{"compound": "cubic iron indium carbide Fe7InC2", "space_group": "Fm-3m", "method": "DFT-PBEsol", "mean atomic volume [A^3/atom]": 10.7}
{"compound": "monoclinic Sr2Ca2MgCdP4", "space_group": "Cm", "method": "DFT-PBEsol", "mean atomic volume [A^3/atom]": 24.2}
{"compound": "Zr3ScIr6In4", "space_group": "Pm", "method": "DFT-PBEsol", "mean atomic volume [A^3/atom]": 18.4}
{"compound": "Rb8K4As3P", "space_group": "Imm2", "method": "DFT-PBEsol", "mean atomic volume [A^3/atom]": 39.1}
{"compound": "monoclinic lanthanum hafnium niobium nitride LaHfNbN3", "space_group": "P2_1/m", "method": "DFT-PBEsol", "mean atomic volume [A^3/atom]": 13.0}
{"compound": "Pt3PdCoNiSi6", "space_group": "Pm", "method": "hybrid DFT (HSE06)", "mean atomic volume [A^3/atom]": 13.2}
{"compound": "Ca3GeN3", "space_group": "R-3", "method": "DFT (r2SCAN)", "mean atomic volume [A^3/atom]": 16.2}
{"compound": "monoclinic intermetallic Mn2FeNi", "space_group": "Cm", "method": "DFT-PBEsol", "mean atomic volume [A^3/atom]": 10.2}
{"compound": "Sn3P2Se6", "space_group": "P-3", "method": "PET-OMAD-S (machine-learned potential)", "mean atomic volume [A^3/atom]": 26.3}
{"compound": "tetragonal intermetallic Fe4Co3", "space_group": "I4/mmm", "method": "PET-OMat-S (machine-learned potential)", "mean atomic volume [A^3/atom]": 11.5}
{"compound": "tetragonal intermetallic Y2PtAl", "space_group": "P4/mmm", "method": "MACE-MPA-0 (machine-learned potential)", "mean atomic volume [A^3/atom]": 22.7}
{"compound": "SrGaAlS4", "space_group": "P4/nbm", "method": "rev-vdW-DF2", "mean atomic volume [A^3/atom]": 23.7}